We ran optB88-vdW//rev-vdW-DF2 on the reaction Ni(iPr-dad)2(g) + SiH3N(CH3)2(g) → NiSi(s) + CH3NCH2(g) + 10/3 CH3CCH(g) + 2 CH3CN(g) + 2 HCN(g) + 22/3 H2(g) (iPr-dad: 1,4-diisopropyl-1,4-diazabutadiene) (remark: this method missed its lab check, putting depositions too far uphill) and found that its electronic reaction energy is 13.72 eV, its reaction free energy with each gas at 1 bar (200 °C) is 1.82 eV, its reaction free energy with each gas at 1 bar (300 °C) is -0.24 eV and its reaction free energy with each gas at 1 bar (400 °C) is -2.31 eV.
When a C atom (in C4H8O; bonded to H, O and C, and to O of the surface) of reacted butanal (turned into C4H9O2 (with OH from the slab, on Si)) on (101)-oriented α-cristobalite SiO2 with a single-silanol surface concentration of 4.9 × 10¹⁴ cm⁻² (coverage 0.61 per nm²) is calculated with r2SCAN on r2SCAN+rVV10 geometries (remark: other products may be lower), the Bader charge of C (ground state) is 1.06 e, the Bader charge of C (with the core hole, counting its charge) is -0.04 e and the adsorbate's gain of Bader electrons with the core hole (which overstates the charge transfer) is 0.63.
When the gas-phase dissociative electron attachment e⁻ + AlMe2(tBu) → AlMe2 + tBu⁻ is calculated with r2SCAN-D4//ωB97X-D3(BJ) (remark: not checked against measurements), the thermochemical threshold energy at 0 K is 2.83 eV.
We ran PBEsol ΔSCF on r2SCAN+rVV10 geometries on a surface Zr atom (bonded to 6 O, and to O of the adsorbate; 1.3 Å below the adsorbate-free surface's top heavy atom) beside the adsorbed product of the step O-Zr(NMe2)3* + H2O → O-Zr(NMe2)2(OH)* + HNMe2 (earlier: Zr(NMe2)4 binds at O-H and loses NMe2 as HNMe2) on hydroxylated (-111) surface of monoclinic ZrO2 with 4.5 bridging OH groups per nm² (coverage 0.75 per nm²) (remark: its lab check passed, but had no case like this; the product may have lower forms; less sure for a transition metal in a compound) and found that its core-level Zr 3d5/2 binding-energy shift (relative to the substrate's own line) is 0.26 eV.
We ran PBEsol on HSE06 geometries on a germanium vacancy defect (VGe) in zinc-blende Si0.5Ge0.5 (space group F-43m) (an ordered alloy, charge -2, spin 1, about D2d symmetry, nucleus: Si with 4 Ge at 2.40 to 2.44 Å, 4.24 Å from the atom with the most spin, mean of 4 alike) (remark: a lower, rearranged state exists; the state is in doubt; the isotropic part lacks core polarization) and found that its isotropic ²⁹Si hyperfine coupling a is -12.8 MHz and its axial ²⁹Si hyperfine coupling b (A∥ = a + 2b) is -2.08 MHz.
We ran ωB97X-D3(BJ) on gaseous TeF4⁺ (doublet, cation of: tellurium tetrafluoride) and found that its Hirshfeld charge on the Te atom is 1.21 e, its least positive Hirshfeld charge on one F atom is -0.06 e, its most positive Hirshfeld charge on one F atom is -0.05 e, its Hirshfeld spin population on the Te atom is 0.37, its lowest Hirshfeld spin population on one F atom is 0.04 and its highest Hirshfeld spin population on one F atom is 0.28.
When gaseous W(OMe)2 (name: dimethoxotungsten) is calculated with ωB97M-V without VV10//ωB97X-D3(BJ) (remark: not checked against measurements; a ground state's spin is unsure), the mean static electronic polarizability is 14.1 Å³.
When gaseous GeMe3(O2CH) (name: (formato)trimethylgermane) is calculated with ωB97M-V without VV10//ωB97X-D3(BJ), the dipole moment is 2.43 D.
When the reaction SiH2CH3* → CH3* + SiH2* on Si-terminated tetragonal WSi2(112) is calculated with rev-vdW-DF2 (remark: this method missed its lab check), the activation barrier from the adsorbed reactant is 0.85 eV.
When CHCHCHCHCHC/Co(0001) is calculated with r2SCAN+rVV10//rev-vdW-DF2 (remark: the same calculation in rev-vdW-DF2 missed its lab check; its magnetic state may differ from rev-vdW-DF2's), the formation energy (against CH4(g) and H2(g)) is 7.08 eV.
When substitutional iron on the aluminum site (FeAl) in α-aluminum(III) oxide (space group R-3c) (net spin 2 μB at charge +1 and 3 μB at charge 0, in a metastable form at charge 0) is calculated with HSE (remark: a lower electronic state was found; such values missed their lab check), the relaxation energy (charge +1, from the geometry of charge 0) is 1.22 eV, the Huang Rhys factor (charge +1, from the geometry of charge 0) is 16, the effective phonon energy (charge +1, along the +1/0 configuration coordinate) is 65 meV, the relaxation energy (charge 0, from the geometry of charge +1) is 1.43 eV, the Huang Rhys factor (charge 0, from the geometry of charge +1) is 19 and the effective phonon energy (charge 0, along the +1/0 configuration coordinate) is 67 meV.
We ran r2SCAN ΔSCF on r2SCAN+rVV10 geometries on a C atom (bonded to 3 H and C; C-C 1.54 Å; the lower in binding energy of 2 such; one of 3 alike) of gaseous 2,2,6,6-tetramethyl-3,5-heptanedione (enol) (Hthd) (isolated molecule) and found that its core-level C 1s binding energy (from the vacuum level, calibrated to one measured line) is 290.37 eV, its core-level C 1s binding-energy shift (relative to C bonded to 4 H in gaseous CH4) is -0.47 eV, its initial-state part of the C 1s shift (relative to C bonded to 4 H in gaseous CH4) is 0.43 eV and its final-state (screening) part of the C 1s shift (relative to C bonded to 4 H in gaseous CH4) is -0.90 eV.
When the NH3* + F* -> NH2* + HF* step on the Al-terminated Al3Ta(110) slab is calculated with harmonic transition-state theory on rev-vdW-DF2 (remark: this method missed its lab check on barriers; a lower minimum lies just before the saddle), the log10 of the forward rate constant in s⁻¹ (200 °C, per site at unit coverages) is -1.9, the log10 of the forward rate constant in s⁻¹ (300 °C, per site at unit coverages) is 0.6 and the log10 of the forward rate constant in s⁻¹ (400 °C, per site at unit coverages) is 2.4.
We ran DD-RSH-CAM on a Mn-on-Y substitution in YAl3N4 (space group No. 8) (an ordered alloy) and found that its distance from the Mn atom to its nearest neighbour, N (charge -1) is 2.05 Å and its displacement of the Mn atom from the lattice site (charge -1) is 0.05 Å.
When the electron-attachment-induced fragmentation of vapor-phase ZrCl3(OCH2CF3) into ZrCl2(OCH2CF3)⁻ and neutral Cl is calculated with PBE0-D3(BJ)//ωB97X-D3(BJ) (remark: not checked against measurements), the thermochemical threshold energy at 0 K is 3.89 eV.
When β-Ga2O3 (C2/m) with Tl on 8.33% of the Ga sites (3.2×10²¹ cm⁻³) (periodic array of neutral dopants, site beside 6 O, at the undoped r2SCAN lattice, site symmetry m, no spin-orbit coupling) is calculated with TASK on r2SCAN geometries (remark: not checked against measurements), the shift of the valence band edge on doping (aligned at the host's cores) is 0.000 eV, the spectral weight kept by the valence band edge is 74 %, the share of the valence band edge on Tl is 2.5 %, the shift of the conduction band edge on doping (aligned at the host's cores) is -0.495 eV, the spectral weight kept by the conduction band edge is 88 % and the share of the conduction band edge on Tl is 23 %.
We ran a collision-limit estimate on PBE0-D3(BJ) on the gas-phase reaction ReCp(CO)2(thf) → ReCp(CO)2 + THF (thf: tetrahydrofuran) (remark: not checked against measurements) and found that its log10 of an upper bound on the high-pressure rate constant in s⁻¹ (200 °C) is 5.4, its log10 of an upper bound on the high-pressure rate constant in s⁻¹ (300 °C) is 7.8 and its log10 of an upper bound on the high-pressure rate constant in s⁻¹ (400 °C) is 9.5.
When the lithium–cadmium neutral-atom pair in isolation (lowest electronic state found, relative to the separate atoms) is calculated with scalar-relativistic CCSD(T) (remark: not checked against measurements), the interaction energy (1.4 Å apart) is 7.639 eV, the interaction energy (1.5 Å apart) is 5.592 eV, the interaction energy (1.6 Å apart) is 4.132 eV, the interaction energy (1.8 Å apart) is 2.316 eV, the interaction energy (2 Å apart) is 1.178 eV and the interaction energy (2.2 Å apart) is 0.532 eV.
We ran r2SCAN+rVV10 on the reaction O-H* + HfCp(NMe2)3 → O-Hf(C5H5)(NMe2)2* + HNMe2 (HfCp(NMe2)3 = (cyclopentadienyl)tris(dimethylamido)hafnium) at a full inhibitor layer of butylphosphonic acid (bound by BuPO3H2 + OH* → PC4H10O3* + H2O; 3.3 per nm²), less one molecule per cell, on amorphous HfO2 surface bearing 6.7 OH groups per nm² (1.19 nm² cell) (remark: not checked against measurements; one patch of a glass that a learned potential made) and found that its reaction energy (from the separated reactants to the adsorbed products) is -1.26 eV and its reaction energy (from the separated reactants to the separated products) is -1.24 eV.
We ran r2SCAN+rVV10//rev-vdW-DF2 on the surface reaction SiH2Br2_ads → SiHBr2_ads + H_ads on single-crystal Mo(111) (remark: not checked against measurements) and found that its reaction energy (each species adsorbed separately) is -2.52 eV.
When (111) cleavage through a layer of interstitial H in aluminium (Al) (space group Fm-3m) (14.52 H per nm² or 1 per primitive cell of the plane, neutral cell, cut between atomic planes 2.30 Å apart, with H in the crystal before cleaving) is calculated with r²SCAN (remark: the guests by themselves already part the crystal), the Bader charge of H is -0.75 e, the shortest H-Al distance is 1.77 Å and the expansion normal to the sheet is 1.45 Å.
When the beryllium–nickel neutral-atom pair in isolation (lowest electronic state found, relative to the separate atoms) is calculated with scalar-relativistic CCSD(T) (remark: not checked against measurements), the interaction energy (0.8 Å apart) is 43.39 eV, the interaction energy (0.9 Å apart) is 24.91 eV, the interaction energy (1 Å apart) is 14.47 eV, the interaction energy (1.1 Å apart) is 8.331 eV, the interaction energy (1.2 Å apart) is 4.556 eV and the interaction energy (1.3 Å apart) is 2.165 eV.
We ran optB88-vdW//r2SCAN+rVV10 on the reaction HfCp(OMe)3 → Hf(C5H5)(OMe)2* + OMe* (HfCp(OMe)3 = (cyclopentadienyl)trimethoxohafnium) on amorphous TiO2 surface bearing 4.1 OH groups per nm² (1.46 nm² cell) (remark: r2SCAN+rVV10 missed its lab check on barriers; one patch of a glass that a learned potential made; the saddle may be that of another motion) and found that its activation barrier (from the adsorbed state) is 0.61 eV and its transition-state energy (relative to the separated reactants) is -1.62 eV.
We ran ωB97M-V//ωB97X-D3(BJ) on gaseous SiMe2(OCH2CF3) (name: dimethyl(2,2,2-trifluoroethoxo)silicon) (remark: not checked against measurements) and found that its adiabatic electron affinity is 1.45 eV.
When the dissociation step (CH3)3CN(a) → CH3C(CH3)N(a) + CH3(a) on the Si-terminated (10-11) slab of hexagonal MoSi2 is calculated with rev-vdW-DF2 (remark: this method missed its lab check), the activation barrier from the adsorbed reactant is 2.04 eV.
We ran PBE0-D3(BJ)//ωB97X-D3(BJ) on the gas-phase dissociative electron attachment e⁻ + Mg(iPr)Cl → MgCl⁻ + iPr (remark: not checked against measurements) and found that its thermochemical threshold energy at 0 K is 0.48 eV.
When the manganese–iridium neutral-atom pair in isolation (lowest electronic state found, head-on collision, by centre-of-mass energy) is calculated with scalar-relativistic LDA (remark: not checked against measurements; lacks spin-orbit coupling, which matters here), the distance of closest approach (at 1 eV) is 1.581 Å, the distance of closest approach (at 3 eV) is 1.530 Å, the distance of closest approach (at 10 eV) is 1.416 Å, the distance of closest approach (at 30 eV) is 1.261 Å and the distance of closest approach (at 100 eV) is 1.053 Å.
When the gas-phase dissociative ionization e⁻ + Si(NEtMe)(OMe)2 → Si(NEtMe)(OMe)⁺ + OCH3 + 2 e⁻ is calculated with PBE0-D3(BJ)//ωB97X-D3(BJ) (remark: not checked against measurements), the thermochemical threshold energy at 0 K is 10.45 eV.
We ran r2SCAN+rVV10 on one NO molecule in FSG (SiOF) with 7 at.% F (modeled as Si36F8O68) (at one cell's lowest site, centred 2.82 Å from the nearest atom of the undisturbed glass, closest contact O to F 2.89 Å) (remark: not checked against measurements; the glass is a bond-switching model; the search can miss sites where the gas takes an electron or reacts) and found that its solution energy (from the free gas, negative if bound) is -0.31 eV and its zero-point correction to the solution energy is 0.02 eV.
We ran CCSD(T)//ωB97X-D3(BJ) on the reaction CHF2CF2CH2F(g) + e⁻ → CHF2CF2CH2(g) + F⁻(g) (parent molecule: 1,1,2,2,3-pentafluoropropane) (remark: not checked against measurements) and found that its thermochemical threshold energy at 0 K is 1.32 eV.
We ran rev-vdW-DF2 on CH3CH2CH2CH3(ads) on Si-terminated TiSi2(111), C54 phase and found that its zero-point energy change on adsorption is 0.01 eV, its net Bader charge on the adsorbate is -0.06 e, its work function change on adsorption (one adsorbate per 1.36 nm²) is -0.08 eV and its highest harmonic wavenumber of the adsorbate is 2997 cm-1.
We ran r²SCAN on N on O's site in amorphous InGaZnO4 (at an O site originally bonded to Ga at 1.84 Å, Zn at 1.96 Å, In at 2.19 Å) (remark: a learned potential made the glass; not checked against measurements, and a related check on crystals missed; one site in one model; includes a lasting rearrangement of the glass) and found that its reaction energy of filling the O vacancy (negative if favourable) (from ½N2, charge 0 when empty and -1 when filled, Fermi level at the conduction band minimum) is 0.23 eV and its reaction energy of filling the O vacancy (negative if favourable) (from ½N2, charge +2 when empty and -1 when filled, Fermi level at the conduction band minimum) is 1.21 eV.